| compound | space group | case | method | remark | result |
|---|---|---|---|---|---|
| Nb<sub>2</sub>MoNi | #225 | - | HSE | - | lowest optical phonon at the zone centre (negative if imaginary) 151.5 cm⁻¹ |
| Si<sub>2</sub>H<sub>4</sub>O<sub>2</sub>SSe | #7 | - | MS-PBEl | - | calculated band gap 3.62 eV |
| ordered W<sub>0.5</sub>Mo<sub>0.5</sub>O<sub>3</sub> | - | isolated sheet, under an in-plane biaxial strain of +1% | LDA | - | calculated smallest direct gap 2.376 eV |
| Ga5Al2P3Sb4 | R3m | - | SevenNet-0 (machine-learned potential) | - | formation energy -0.25 eV per atom |
| demicheleite-(Br) (BiSBr) | - | - | r2SCAN+D3(BJ) | - | electron effective mass 0.43 electron masses |
| TiPdGe | F-43m | - | revTPSS | - | energy relative to the Pnma structure 196.7 meV/atom |
| C<sub>13</sub>H<sub>10</sub>N<sub>4</sub>O<sub>5</sub> | #5 | -3% equibiaxial strain in (010) | HISS | - | electron effective mass 3.10 electron masses |
| Li<sub>2</sub>ZnSnS<sub>4</sub> | #112 | - | WC | doubtful: it includes the strain energy of another functional's geometry | formation energy -0.93 eV per atom |
| CaTiSeO6 | P-31c | - | vdW-DF-cx+U | - | calculated band gap 2.53 eV |
| InBi | #129 | -1% [110] uniaxial strain | r²SCAN | - | energy relative to the unstrained cell 0.318 meV/atom; uniaxial stress, positive in tension -0.339 GPa |
| Sr<sub>2</sub>Ca<sub>2</sub>Sb<sub>2</sub>Se | #139 | - | GGA-PBEsol | - | formation energy -1.24 eV per atom |
| HfW2O8 | P-3m1 | - | rev-vdW-DF2 | - | volume 16.2 Å³ per atom |
| RuPt | #51 | - | BEEF-vdW | - | volume 14.9 Å³ per atom |
| RbAlBiH | #156 | - | HSE | - | calculated band gap 1.22 eV |
| Sn<sub>2</sub>CuO<sub>3</sub> | #11 | - | vdW-DF-C09 | - | calculated band gap 0.00 eV |
| Y<sub>2</sub>Ni<sub>3</sub>InGe<sub>4</sub> | #115 | - | BEEF-vdW | doubtful | density of states within about 0.2 eV of the Fermi level 0.344 states/eV per atom |